{"compound": "cubic Li3SeH", "space_group": "Pm-3m", "system": "under biaxial strain of +0.5% in the (111) plane", "method": "DFT (LDA)", "computed energy band gap [eV]": 3.6}
{"compound": "orthorhombic BeCd2SeTe2", "space_group": "Imm2", "system": "fixed BeZn2SeTe2 cell", "method": "DFT (r2SCAN)", "computed energy band gap [eV]": 1.7}
{"compound": "rhombohedral BaSrZr2O6", "space_group": "R3m", "system": "at p = 5 GPa", "method": "HISS+SOC", "computed energy band gap [eV]": 5.7}
{"compound": "trigonal W4IrRhAl6", "space_group": "P-3m1", "system": "fixed Nb4IrRhAl6 cell", "method": "DFT (r2SCAN)", "computed energy band gap [eV]": 0.0}
{"compound": "LiNbO3-type zinc tin trioxide", "space_group": "R3c", "method": "hybrid DFT (HSE06)", "computed energy band gap [eV]": 3.2, "measured": "band gap 3.4 eV"}
{"compound": "trigonal Bi2S3 (bismuth sulphide)", "space_group": "P31c", "system": "under biaxial strain of -0.8% in the (0001) plane", "method": "hybrid DFT (HSE06)", "computed energy band gap [eV]": 1.7, "measured": "unstrained Bi2S3 (Pnma): band gap 1.3 eV (direct)"}
{"compound": "monoclinic ordered Sn0.5Si0.3Ge0.2", "space_group": "Cm", "method": "HSE03", "computed energy band gap [eV]": 0.0}
{"compound": "tetragonal ZrGeO4 (zirconium orthogermanate)", "space_group": "P4/nbm", "system": "+2% equibiaxial strain in (001), other strain components zero", "method": "DSH", "computed energy band gap [eV]": 6.3}
{"compound": "orthorhombic ordered GeS0.5Te0.5", "space_group": "Pmc2_1", "method": "hybrid DFT (HSE06)", "computed energy band gap [eV]": 0.6}
{"compound": "rhombohedral MnGe3S2Te2", "space_group": "R-3m", "method": "DFT (r2SCAN)", "computed energy band gap [eV]": 0.2}
{"compound": "BaLaS2F", "space_group": "P4/nmm", "system": "on the lattice of BaLaSe2F", "method": "MN15", "computed energy band gap [eV]": 3.0}
{"compound": "pyrite-type SnO2", "space_group": "Pa-3", "system": "+3.38% shear strain between [110] and [001]", "method": "GW (G₀W₀@r2SCAN)", "computed energy band gap [eV]": 2.6, "measured": "unstrained SnO2 (phase not stated): band gap 3.6 eV (bulk, approximate)"}